{"formula": "Sc₂Tc₃Ni", "sg": "R-3m", "xc": "r2SCAN", "mass density [g/cm3]": 7.65, "energy above the convex hull of competing phases [meV/atom]": 12, "N(E_F) [per eV per atom]": 0.82}
{"formula": "Be₂SnSiP₄", "sg": "I-4", "xc": "r2SCAN", "mass density [g/cm3]": 3.29, "energy above the convex hull of competing phases [meV/atom]": 18, "cohesive energy [eV/atom]": 3.99}